r2SCAN+rVV10 gives the orthorhombic Ga₃InS₄ (001) surface in #64 an ionization potential (IP) of 6.25 eV.